Computed values

## wurtzite AlN [P63mc], Co on Al's site, charge +1, spin 5/2, about C3v symmetry, nucleus: Co with 4 N at 1.90 Å, part of the defect and with the most spin
r2SCAN on HSE06 geometries results
net spin on the atom (in its Voronoi cell): 3.060 electrons

## hexagonal La2O3 [P-3m1], Cr on La's site, charge 0, spin 3/2, about Cs symmetry, nucleus: La with 7 O at 2.37 to 2.78 Å, 3.9 Å from the atom with the most spin, mean of 2 alike
r2SCAN on HSE06 geometries results
net spin on the atom (in its Voronoi cell): 0.002 electrons

## hafnia (HfO2) [#29], Zr_Hf–C_O center, charge +1, spin 1/2, on the O site with 4 Hf at a mean 2.18 Å, about C1 symmetry, nucleus: C with 1 O at 1.43 Å, 3 Hf at 2.22 to 2.52 Å and 1 Zr at 2.25 Å, part of the defect and with the most spin
r2SCAN on HSE06 geometries results
remark: the electron may be partly the host's own
net spin on the atom (in its Voronoi cell): 0.640 electrons

## diamond-cubic Ge [Fd-3m], interstitial Ti, at the measured lattice, charge +2, spin 1, about C3v symmetry, nucleus: Ge with 4 Ge at 2.44 to 2.45 Å, 6.19 Å from the atom with the most spin, mean of 6 alike
r2SCAN on HSE06 geometries results
remark: a mean over unlike nuclei or directions
net spin on the atom (in its Voronoi cell): 0.004 electrons

## silicon (Si), Te_Si–Ga_Si center, charge 0, spin 1/2, about C3v symmetry, nucleus: Si with 3 Si at 2.33 to 2.34 Å and 1 Te at 2.62 Å, with the most spin, mean of 3 alike
PBEsol on HSE06 geometries results
remark: the cell is far too small for this state; sensitive to the k-mesh
net spin on the atom (in its Voronoi cell): 0.062 electrons

## 4H-silicon carbide [#186], Pt_Si center, 4H polytype, charge +1, spin 1/2, on the hexagonal site of Si, about Cs symmetry, nucleus: C with 3 Si at 1.88 to 1.91 Å and 1 Pt at 2.01 Å, 2.01 Å from the atom with the most spin, mean of 2 alike
r2SCAN on HSE06 geometries results
net spin on the atom (in its Voronoi cell): 0.073 electrons

## gallium arsenide (GaAs), Ga_As–B_Ga center, charge +1, spin 1/2, about Cs symmetry, nucleus: Ga with 3 As at 2.44 to 2.47 Å and 1 Ga at 2.57 Å, 2.57 Å from the atom with the most spin, mean of 2 alike
r2SCAN on HSE06 geometries results
remark: probably depends on the cell's size
net spin on the atom (in its Voronoi cell): 0.128 electrons

## hafnium silicate (HfSiO4) [#141], F_O–F_O center, charge +1, spin 1/2, about C2 symmetry, nucleus: Hf with 8 O at 2.11 to 2.31 Å, 5.52 Å from the atom with the most spin, mean of 2 alike
PBEsol on HSE06 geometries results
remark: this charge is never the stable one
net spin on the atom (in its Voronoi cell): 0.001 electrons